With DFT-PBEsol, we obtain for an ordered alloy with nitrogen at a site fraction x = 1/8 on the phosphorus sublattice of InP (space group F-43m, cubic) (neutral In8P7N supercell, space group F-43m, (111)[11-2] shear, all other stress components relaxed) a true shear stress (at 21% shear strain) of 3.24 GPa, a true shear stress (at 24.5% shear strain) of 3.44 GPa, a true shear stress (at 26.2% shear strain) of 3.49 GPa, a true shear stress (at 27.3% shear strain) of 3.51 GPa, a true shear stress (at 28% shear strain) of 3.51 GPa and a true shear stress (at 28.4% shear strain) of 3.47 GPa. With HSE06-D3(BJ)//r²SCAN+rVV10, we obtain for the etch step (*Si)SiH3 + *Ge-H → *Si-*Ge + SiH4(g) (SiH4 leaving, with a neighbour's H; once the site has reacted with 2 H2) on (100) surface of Si0.5Ge0.5 in the 2×1 reconstruction with one H at each end of every dimer (starting coordination of the Si site: 3 H at 1.48, 1.49, 1.49 Å + 1 Si at 2.35 Å, scissile bond 2.35 Å, A_cell = 1.22 nm²) (remark: r2SCAN+rVV10 missed its lab check on desorption; may include the relief of strain in an etched pit; one random arrangement of the alloy) a reaction energy (to the separated products) of 2.17 eV. With rev-vdW-DF2 on r²SCAN+rVV10 geometries, we obtain for the reaction Si-O + NH3 → Si-NH2 + H-O of one molecule with one Si-O bond in La2Si2O7 in non-crystalline form (single typical site, bond length 1.71 Å, target Si coordination: 4 O, leaving O coordination: 2 Si and 1 La, angles to the bond at O: 88°, 127°) (remark: the same calculation in r2SCAN+rVV10 missed its lab check on reaction energies; a learned potential made the glass; other bonds change too; the search is unsure in glasses with a metal; includes a lasting rearrangement of the glass) a reaction energy (from the free gas and the empty glass, negative if favourable) of 1.16 eV. With r²SCAN+rVV10//rev-vdW-DF2, we obtain for the reaction SiHCl3* → SiHCl2* + Cl* on Ni-terminated δ-Ni2Si(100) (axes b < a < c) precovered with 13.4 Si per nm² (lateral cell area: 1.05 nm²) (remark: not checked against measurements; the surface itself rearranges) a reaction energy (each species adsorbed separately) of -1.86 eV. With optB86b-vdW, we obtain for a 6-layer stack of BN in Ab Ca Bc Ca Ab Bc stacking (stacking listed bottom to top, anions in uppercase) (remark: not checked against measurements) a valence band maximum relative to the vacuum above of -5.626 eV and a conduction band minimum relative to the vacuum above of -1.552 eV. Calculations on an N atom (in C4H12NSi; bonded to 2 C and Si, and to Al of the surface) of the adsorbed product of the step O-H* + SiH2(NEt2)2 → O-SiH2(NEt2)* + HNEt2 on chlorinated α-Al2O3(0001), with 5.1 terminal Cl and 5.1 bridging OH per nm² (surface coverage 0.73 nm⁻²) with HSE06 ΔSCF on r²SCAN+rVV10 geometries (remark: its lab check passed, but had no case like this; the product may have lower forms) yield a core-level N 1s binding energy (from the vacuum level of the adsorbate-free surface, calibrated to one measured line) of 405.41 eV. Calculations on anatase TiO2 (I41/amd) with Zr on 3.12% of the Ti sites (9.1×10²⁰ cm⁻³) (periodic array of neutral dopants, at the undoped r2SCAN lattice, no spin-orbit coupling) with LAK on r²SCAN geometries (remark: not checked against measurements) yield a shift of the valence band edge on doping (aligned at the host's cores) of -0.012 eV, a spectral weight kept by the valence band edge of 99 %, a share of the valence band edge on Zr of 0.1 %, a shift of the conduction band edge on doping (aligned at the host's cores) of 0.019 eV, a spectral weight kept by the conduction band edge of 97 % and a share of the conduction band edge on Zr of 0.6 %. Calculations on an O atom (bonded to 1 In and 2 Ga at 1.89 to 2.17 Å) in amorphous oxide of In and Ga in the atomic ratio 1:5 (defect-free quenched configuration #4) with HSE06 on r²SCAN geometries (remark: such values missed their lab check; a learned potential made the glass) yield a quadrupole coupling C_Q of ¹⁷O of 4.04 MHz. With PBEsol ΔSCF on r²SCAN+rVV10 geometries, we obtain for an O atom (bonded to H and C) of intact adsorbed tBuCOOH on bare Co(0001) (coverage 1.19 per nm²) (remark: its lab check passed, but had no case like this) a core-level O 1s binding energy (from the Fermi level, calibrated to one measured line) of 533.52 eV. Calculations on Mg migration by the interstitial mechanism in HfN (space group Fm-3m) with PBEsol on r²SCAN geometries (remark: not checked against measurements) yield a migration barrier (in all three dimensions) of 1.80 eV and a solution energy at the highest saddle (against bulk Mg) of 11.57 eV. With DFT-r2SCAN, we obtain for cleavage through a sheet of Ru on Mo sites in the (001) plane of MoSi2 (space group I4/mmm) (C11b structure, 2.44 Ru per nm² or 1 per 4 primitive cells of the plane, neutral cell, cut between atomic planes 1.33 Å apart, with Si outermost on both sides, with Ru in the crystal before cleaving) a Bader charge of Ru of -0.78 e, a shortest Ru-Si distance of 2.61 Å and an expansion normal to the sheet of -0.03 Å. With r²SCAN+rVV10, we obtain for a single Ir adatom on Al(111) under 1.5% of biaxial compression a distance to the nearest Al atom (at its lowest site) of 2.29 Å, a height above the clean surface's outermost atom (at its lowest site) of 1.46 Å and a magnitude of its Hirshfeld spin moment (at its lowest site) of 0.00 μB. With DFT-r2SCAN, we obtain for an O atom (bonded to 2 In and 1 Ga at 1.89 to 2.13 Å) in amorphous oxide with a metal composition of In:Ga:Zn = 2:1:3 (defect-free quenched configuration #4) (remark: such values missed their lab check; a learned potential made the glass) a quadrupole coupling C_Q of ¹⁷O of -1.21 MHz and a field-gradient asymmetry η of 0.73. Calculations on a single Sb adatom on Ru(0001), with a full layer of H in fcc hollows with r²SCAN+rVV10 (remark: this method missed its lab check on barriers) yield a hopping diffusion barrier in the easiest direction of 1.018 eV. Calculations on an O atom (bonded to 2 Ga and 1 Zn; 2.97 Å from the defect) at interstitial H (charge -1; as a hydroxyl; nearest metals Ga at 2.3 Å, Zn at 2.4 Å, Zn at 2.6 Å, Zn at 2.7 Å and Zn at 2.9 Å) in amorphous oxide of Ga and Zn in the atomic ratio 1:1 with DFT-r2SCAN (remark: not checked against measurements; a learned potential made the glass; metals trap two of the electrons; without the cell's charged background, about 0.2 eV higher per unit of positive charge; with the core hole its sign may differ) yield an initial-state O 1s binding-energy shift (relative to its element's mean in the defect-free film) of 0.02 eV and an initial-state O 1s binding-energy shift (relative to the same atom without the defect) of 0.23 eV. Calculations on S trapped at a vacancy of Zr in ZrSi2 (space group Cmcm) with DFT-r2SCAN (remark: not checked against measurements) yield a log10 of the vacancies per host atom needed to trap half of the S (100 °C) of -32.8, a log10 of the vacancies per host atom needed to trap half of the S (400 °C) of -18.5 and a log10 of the vacancies per host atom needed to trap half of the S (800 °C) of -11.8.